Simulation summary

- RhLuLiSb [Imm2]: SevenNet-0 (machine-learned potential) volume 17.8 Å³ per atom
- VHfS2Se2, two-dimensional crystal: optPBE-vdW (remark: doubtful) work function 5.72 eV
- R-Nb2O5(010) slab [C2/m], 9.6 Å thick film: r²SCAN ionization potential 6.58 eV [lab value: Nb2O5 (phase not stated): ionisation energy = 7.79 eV]
- CuCo2Ti3, (110)-oriented film, ca. 8 Å thick, outermost cobalt exchanged for rhodium: r²SCAN density of states within about 0.2 eV of the Fermi level 0.793 states/eV per atom, spin polarisation near the Fermi level 21.37 %, largest spin moment on one atom 1.449 μB
- ZrNbN2 [P63mc]: r²SCAN density of states within about 0.4 eV of the Fermi level 0.388 states/eV per atom
- IrV2C [P63/mmc], neutral vanadium on the Ir site, 32-atom simulation cell, with respect to the elemental phases: GGA-PBEsol defect formation energy 0.67 eV
- In4Al3As4Sb3 [Imm2]: HSE computed widest gap near the Fermi level 0.744 eV, computed gap between filled and empty levels 0.744 eV
- Sn4CoMn(100) slab [I422], 12.9 Å thick film: DFT-LDA (remark: doubtful: it includes the strain energy of another functional's geometry) surface energy 1.17 J/m²
- rhombohedral SnCdO3, Er-for-Sn substitution, site fraction 1/8: r²SCAN substitution energy -3.03 eV
- ordered Ga0.5Al0.5As0.125P0.125Sb0.75 [Cm]: r²SCAN volume 27.4 Å³ per atom
- Al2CoRu2(001) slab [I4/mmm], 14.0 Å thick film: DFT-LDA surface energy 1.44 J/m²
- Bi3TeSe3(010) slab [P21/m], 10.1 Å thick film: MACE-MPA-0 (machine-learned potential) surface energy 0.24 J/m²
- AgRbO2(100) slab [C2/c], 16.3 Å thick film: MS-B86bl (remark: doubtful: it includes the strain energy of another functional's geometry) surface energy 0.38 J/m²
- Ga4Al4As7Sb [Cm], Ge substituting for Al (site 4 of 4), 1 in 8: HSE (remark: doubtful: it includes the strain energy of another functional's geometry) substitution energy 2.03 eV
- ZnNi8Ir2(100) slab [C2/m], 12.2 Å thick film: BEEF-vdW (remark: doubtful: it includes the strain energy of another functional's geometry) surface energy 2.69 J/m²
- Cu2La2O5(100) slab [C2/m], 12.2 Å thick film: r²SCAN (remark: doubtful) work function 4.43 eV
- ordered CoAs0.25Sb0.75 [Pmm2], Bi-for-Sb substitution (site 2 of 3), site fraction 1/12: r²SCAN density of states within about 0.4 eV of the Fermi level 0.663 states/eV per atom
- V2Ni2O7 [C2/m]: r²SCAN+rVV10 mean electron mass 1.87 electron masses
- AlCu2Ni [I-4m2]: r²SCAN+rVV10 density of states within about 0.4 eV of the Fermi level 0.386 states/eV per atom
- TaZr5Hf2N8 [P1], O-for-N substitution (site 8 of 8), site fraction 1/16: r²SCAN density of states within about 0.4 eV of the Fermi level 0.275 states/eV per atom
- half-Heusler NiMnSb [F-43m], (110) surface, 10.3 Å film: GGA-PBEsol mean distance to the nearest neighbour 2.471 Å, distance between the film's outermost nuclei 8.447 Å, shortest distance between two atoms 2.372 Å
- NbLa3O7 [Cmcm], neutral Nb monovacancy, 44-atom simulation cell, with respect to the elemental phases: SOGGA (remark: doubtful: it includes the strain energy of another functional's geometry) defect formation energy 17.10 eV
- GaAuTe2 [I-42d]: HSE computed widest gap near the Fermi level 0.210 eV, computed gap between filled and empty levels 0.210 eV
- Ir3CoTi4As4 [P-43m]: GGA-PBEsol volume 16.2 Å³ per atom
- Sn2CuAu2Ni3 [Pm], neutral Cu on the Ni site (site 3 of 3), 32 atoms per supercell: r²SCAN density of states within about 0.4 eV of the Fermi level 0.509 states/eV per atom
- Y4CNO2 [I4/mmm], neutral N on the C site, 32-atom simulation cell, with respect to the elemental phases: GGA-PBEsol defect formation energy -2.61 eV
- MgZnGa [C2/m], (001) surface, 14.8 Å film: r²SCAN mean distance to the nearest neighbour 2.628 Å, distance between the film's outermost nuclei 12.97 Å, shortest distance between two atoms 2.486 Å
- Ga2Au2Ba [P4/nmm], neutral Ga monovacancy (5-fold site), 40-atom simulation cell, with respect to the elemental phases: r²SCAN+SOC (remark: doubtful: it includes the strain energy of another functional's geometry) defect formation energy 0.95 eV
- BaCaRu2O8 [P-1], N substituting for O (4-fold site), 1 in 24: r²SCAN net spin moment of the cell 11 μB, largest spin moment on one atom 0.921 μB
- InCu2Rh(100) slab [I-4m2], 3.9 Å thick film: r²SCAN+SOC density of states within about 0.2 eV of the Fermi level 0.526 states/eV per atom
- CuAu3, (0001)-oriented film, ~12 Å thick ({0001} of the parent hexagonal lattice), outermost Au replaced by Pd: vdW-DF3-opt2 work function 5.39 eV
- CuHf2Ge, (010)-oriented film, ca. 8 Å thick, in the ordered crystal's own setting: GGA-PBEsol work function 3.80 eV